DFT results

indium(III) fluoride(0001) (space group R-3c), a half layer of F termination above In, from the bulk band edges / HSE / ionisation energy 12.86 eV
AgRhF6(10-1) (space group P-1), F termination above 2 F, from the bulk band edges / HSE / ionisation energy 8.88 eV
Ag2Ga2Te3Se (space group C2), (001) surface, ending in Ag over Te, from the bulk band edges / r2SCAN+rVV10 / ionisation energy 5.08 eV
Na3AlP2(010) (space group Ibam), Na termination above P, from the bulk band edges / r²SCAN / ionisation energy 2.82 eV